Simulation summary

When W at the Σ5 (310)[001] symmetric tilt grain boundary in fcc Ir (1.07 solute atoms per nm²) is calculated with r²SCAN (remark: this method missed its lab check), the min. E_seg, E(most stable segregation site) − E(most stable site in bulk Ir) is -0.32 eV.